DFT results

formula & space group & case & theory & remark & result \\
\hline
cubic ordered GaSb$_{0.125}$As$_{0.875}$ & F$\bar{4}$3m & - & r²SCAN & - & directionally averaged linear thermal expansion coefficient α$_L$ at 1000 K 7.4 ×10⁻⁶ K⁻¹; directionally averaged linear thermal expansion coefficient α$_L$ at 1300 K 7.4 ×10⁻⁶ K⁻¹ \\
rhombohedral Bi$_2$Se$_4$Sn & R$\bar{3}$m & - & r²SCAN+rVV10 & without LO-TO splitting & ω$_{max}$(Γ) 179 cm⁻¹ \\
tetragonal Be$_2$CuGaTe$_4$ & I$\bar{4}$2m & - & r²SCAN and r²SCAN+rVV10 & - & ordinary index of refraction n$_o$ (E ⊥ c) 2.945; n (E ∥ c) 2.940 \\
triclinic AlCrGd$_3$S$_7$ & P1 & calculated at 600 K & r²SCAN & - & median MFP of heat-carrying phonons 16 nm; median group speed of heat-conducting phonon modes 2.4 km s⁻¹; median relaxation time τ of the heat carriers 6.2 ps \\